Computed values

monoclinic HfO₂, Al–Ta defect pair (Al_Hf–Ta_Hf), charge +1, spin 1/2, about C1 symmetry, nucleus: O with 3 Hf at 2.03 to 2.16 Å, 2.76 Å from the atom with the most spin | hybrid DFT (HSE06) (remark: a lower, rearranged state exists) | Np↑ − Np↓ in the atom's PAW sphere: 0.036 electrons
corundum (Al₂O₃), Y–O defect pair (Y_Al–Oᵢ), charge +1, spin 1/2, about C1 symmetry, nucleus: O with 4 Al at 1.86 to 2.03 Å, 2.33 Å from the atom with the most spin | hybrid DFT (HSE06) | Np↑ − Np↓ in the atom's PAW sphere: 0.089 electrons